Calculated properties

## Al2AuNaSe4 (space group I-4)
PBEsol+D4 results
effective mass of electrons: 0.14 m₀